Simulation summary

Calculations on an isolated sheet of platinum(IV) selenide (uniaxially strained in-plane by +1%, normal to a shortest lattice vector) with LAK yield an electron affinity (EA) of 4.38 eV.
Calculations on an isolated sheet of Al2TeSe with DFT-r2SCAN (remark: doubtful) yield an electron affinity (EA) of 3.57 eV.